Calculated properties

DFT-r2SCAN predicts that Zn at the Σ3 (112)[1-10] symmetric tilt grain boundary in bcc Mo (one solute atom per 0.73 nm²) (remark: only its sign was checked against measurements) has a Rice-Wang change in the work of separation per solute atom (negative if embrittling) (solute at its most stable site on either fracture surface) of -1.00 eV and a change in the work of separation per area (solute at its most stable site on either fracture surface) of -0.22 J/m².